{"compound": "WSe2", "space_group": "No. 186", "method": "r²SCAN+rVV10", "depth of the monolayer conduction band minimum below the vacuum level [eV]": 3.67, "layer height h from lowest to highest nucleus [Å]": 3.33, "single-layer strain on separation from the parent crystal [%]": 0.0, "interlayer spacing in the crystal [Å]": 6.63, "minimum interatomic separation between neighbouring layers [Å]": 3.77}
{"compound": "HfSe2", "space_group": "No. 164", "method": "r²SCAN+rVV10", "depth of the monolayer conduction band minimum below the vacuum level [eV]": 4.95, "layer height h from lowest to highest nucleus [Å]": 3.12, "single-layer strain on separation from the parent crystal [%]": 0.0, "interlayer spacing in the crystal [Å]": 6.21, "minimum interatomic separation between neighbouring layers [Å]": 3.77}
{"compound": "K(NH3)2Br", "space_group": "C2/c", "method": "r²SCAN+rVV10", "depth of the monolayer conduction band minimum below the vacuum level [eV]": 1.18, "layer height h from lowest to highest nucleus [Å]": 5.57, "interlayer spacing in the crystal [Å]": 6.81, "minimum interatomic separation between neighbouring layers [Å]": 2.39}
{"compound": "LaAgP2Se6", "space_group": "P-31c", "method": "r²SCAN+rVV10", "depth of the monolayer conduction band minimum below the vacuum level [eV]": 4.25, "layer height h from lowest to highest nucleus [Å]": 3.62, "single-layer strain on separation from the parent crystal [%]": 0.0, "interlayer spacing in the crystal [Å]": 6.86, "minimum interatomic separation between neighbouring layers [Å]": 3.76}
{"compound": "SnP2S6", "space_group": "No. 146", "method": "r²SCAN+rVV10", "depth of the monolayer conduction band minimum below the vacuum level [eV]": 4.78, "layer height h from lowest to highest nucleus [Å]": 3.31, "single-layer strain on separation from the parent crystal [%]": 0.2, "interlayer spacing in the crystal [Å]": 6.49, "minimum interatomic separation between neighbouring layers [Å]": 3.75}
{"compound": "RbTlPuSe3", "space_group": "P21/m", "method": "r²SCAN+rVV10", "depth of the monolayer conduction band minimum below the vacuum level [eV]": 4.62, "layer height h from lowest to highest nucleus [Å]": 10.37, "interlayer spacing in the crystal [Å]": 10.40, "minimum interatomic separation between neighbouring layers [Å]": 3.57}
{"compound": "MgIrCl6", "space_group": "No. 5", "method": "r²SCAN+rVV10", "depth of the monolayer conduction band minimum below the vacuum level [eV]": 6.96, "single-layer total magnetization [μB per formula unit]": 1, "layer height h from lowest to highest nucleus [Å]": 2.75, "interlayer spacing in the crystal [Å]": 5.66, "minimum interatomic separation between neighbouring layers [Å]": 3.49}
{"compound": "K2CeI6", "space_group": "R-3", "method": "r²SCAN+rVV10", "depth of the monolayer conduction band minimum below the vacuum level [eV]": 5.67, "layer height h from lowest to highest nucleus [Å]": 3.50, "single-layer strain on separation from the parent crystal [%]": -0.7, "interlayer spacing in the crystal [Å]": 6.60, "minimum interatomic separation between neighbouring layers [Å]": 4.06}
{"compound": "Sb2OSeS", "space_group": "No. 12", "method": "r²SCAN+rVV10", "depth of the monolayer conduction band minimum below the vacuum level [eV]": 3.35, "layer height h from lowest to highest nucleus [Å]": 3.54, "interlayer spacing in the crystal [Å]": 5.46, "minimum interatomic separation between neighbouring layers [Å]": 3.60}
{"compound": "NbTe2", "space_group": "P-6m2", "method": "r²SCAN+rVV10", "depth of the monolayer conduction band minimum below the vacuum level [eV]": 5.10, "single-layer total magnetization [μB per formula unit]": 1, "layer height h from lowest to highest nucleus [Å]": 3.66, "single-layer strain on separation from the parent crystal [%]": -0.2, "interlayer spacing in the crystal [Å]": 6.93, "minimum interatomic separation between neighbouring layers [Å]": 3.91}
{"compound": "MnSn2F6", "space_group": "No. 164", "method": "r²SCAN+U+rVV10", "depth of the monolayer conduction band minimum below the vacuum level [eV]": 1.50, "single-layer total magnetization [μB per formula unit]": 5, "layer height h from lowest to highest nucleus [Å]": 4.81, "single-layer strain on separation from the parent crystal [%]": -3.1, "interlayer spacing in the crystal [Å]": 4.38, "minimum interatomic separation between neighbouring layers [Å]": 2.83}
{"compound": "UHCl2", "space_group": "No. 194", "method": "r²SCAN+rVV10", "depth of the monolayer conduction band minimum below the vacuum level [eV]": 3.12, "layer height h from lowest to highest nucleus [Å]": 3.58, "single-layer strain on separation from the parent crystal [%]": 0.0, "interlayer spacing in the crystal [Å]": 6.45, "minimum interatomic separation between neighbouring layers [Å]": 3.65}
{"compound": "InSbTe3", "space_group": "No. 11", "method": "r²SCAN+rVV10", "depth of the monolayer conduction band minimum below the vacuum level [eV]": 5.06, "layer height h from lowest to highest nucleus [Å]": 7.24, "interlayer spacing in the crystal [Å]": 10.37, "minimum interatomic separation between neighbouring layers [Å]": 4.00}
{"compound": "EuGa2I6", "space_group": "No. 146", "method": "r²SCAN+rVV10", "depth of the monolayer conduction band minimum below the vacuum level [eV]": 3.44, "single-layer total magnetization [μB per formula unit]": 7, "layer height h from lowest to highest nucleus [Å]": 4.26, "single-layer strain on separation from the parent crystal [%]": 0.3, "interlayer spacing in the crystal [Å]": 7.72, "minimum interatomic separation between neighbouring layers [Å]": 4.27}
{"compound": "SbOF3", "space_group": "No. 14", "method": "r²SCAN+rVV10", "depth of the monolayer conduction band minimum below the vacuum level [eV]": 6.26, "layer height h from lowest to highest nucleus [Å]": 4.36, "interlayer spacing in the crystal [Å]": 5.68, "minimum interatomic separation between neighbouring layers [Å]": 2.78}
{"compound": "Rb2H4TeO6", "space_group": "No. 15", "method": "r²SCAN+rVV10", "depth of the monolayer conduction band minimum below the vacuum level [eV]": 1.84, "layer height h from lowest to highest nucleus [Å]": 4.06, "interlayer spacing in the crystal [Å]": 4.47, "minimum interatomic separation between neighbouring layers [Å]": 1.67}
{"compound": "Sc2S3", "space_group": "No. 166", "method": "r²SCAN+rVV10", "depth of the monolayer conduction band minimum below the vacuum level [eV]": 5.04, "layer height h from lowest to highest nucleus [Å]": 5.84, "single-layer strain on separation from the parent crystal [%]": 0.0, "interlayer spacing in the crystal [Å]": 9.41, "minimum interatomic separation between neighbouring layers [Å]": 3.58}
{"compound": "PtSeO3", "space_group": "No. 11", "method": "r²SCAN+rVV10", "depth of the monolayer conduction band minimum below the vacuum level [eV]": 3.26, "layer height h from lowest to highest nucleus [Å]": 3.92, "interlayer spacing in the crystal [Å]": 5.25, "minimum interatomic separation between neighbouring layers [Å]": 2.88}
{"compound": "Pb2Bi2Se5", "space_group": "P-3m1", "method": "r²SCAN+rVV10", "depth of the monolayer conduction band minimum below the vacuum level [eV]": 4.97, "layer height h from lowest to highest nucleus [Å]": 14.17, "single-layer strain on separation from the parent crystal [%]": -0.3, "interlayer spacing in the crystal [Å]": 16.88, "minimum interatomic separation between neighbouring layers [Å]": 3.67}
{"compound": "Ti2VS6", "space_group": "P-1", "method": "r²SCAN+rVV10", "depth of the monolayer conduction band minimum below the vacuum level [eV]": 6.00, "single-layer total magnetization [μB per formula unit]": 1, "layer height h from lowest to highest nucleus [Å]": 2.93, "single-layer strain on separation from the parent crystal [%]": 0.0, "interlayer spacing in the crystal [Å]": 5.76, "minimum interatomic separation between neighbouring layers [Å]": 3.44}
{"compound": "LiRuCl2F4", "space_group": "P-421m", "method": "r²SCAN+rVV10", "depth of the monolayer conduction band minimum below the vacuum level [eV]": 6.40, "layer height h from lowest to highest nucleus [Å]": 7.55, "single-layer strain on separation from the parent crystal [%]": 0.0, "interlayer spacing in the crystal [Å]": 10.12, "minimum interatomic separation between neighbouring layers [Å]": 3.54}
{"compound": "AgW2O2F9", "space_group": "P2/c", "method": "r²SCAN+rVV10", "depth of the monolayer conduction band minimum below the vacuum level [eV]": 5.43, "layer height h from lowest to highest nucleus [Å]": 7.16, "interlayer spacing in the crystal [Å]": 7.26, "minimum interatomic separation between neighbouring layers [Å]": 2.78}
{"compound": "CdMoTeO6", "space_group": "P-421m", "method": "r²SCAN+rVV10", "depth of the monolayer conduction band minimum below the vacuum level [eV]": 4.71, "layer height h from lowest to highest nucleus [Å]": 7.75, "single-layer strain on separation from the parent crystal [%]": 0.0, "interlayer spacing in the crystal [Å]": 8.99, "minimum interatomic separation between neighbouring layers [Å]": 2.99}
{"compound": "SrHg2Cl6", "space_group": "No. 12", "method": "r²SCAN+rVV10", "depth of the monolayer conduction band minimum below the vacuum level [eV]": 5.00, "layer height h from lowest to highest nucleus [Å]": 5.93, "interlayer spacing in the crystal [Å]": 8.65, "minimum interatomic separation between neighbouring layers [Å]": 3.28}